Calculations on the (101) surface of BaCrF4 (I4/mcm) (ending in half a plane of Cr over F) with r2SCAN+U yield a sphere-integrated magnetisation of the outermost chromium atoms of 2.92 μ_B.
Calculations on the (101) surface of CaMnFeP2 (I-4m2) (ending in P over Fe and, on the other side, ending in P over Mn) with r2SCAN yield a mean specific surface energy of 1.02 J/m^2 and a mean surface stress (f<sub>xx</sub> + f<sub>yy</sub>)/2 (tension positive) of -0.6 N/m.
Calculations on the point defect v<sub>Ba</sub> in double perovskite Ba<sub>2</sub>CaTeO<sub>6</sub> with r2SCAN with HSE06 band edges (remark: further charges may be stable) yield a number of unpaired electrons in the -1 charge state of 1 and a number of unpaired electrons in the -2 charge state of 0.00.
With r2SCAN+rVV10, we obtain for C4H10CuIN2 (C2/m) an E<sub>exf</sub> per unit area of 21.9 meV/Å², an exfoliation energy of 44 meV/atom, an IE (monolayer) of 3.83 eV and an E<sub>vac</sub> − E<sub>CBM</sub> (monolayer) of 1.61 eV.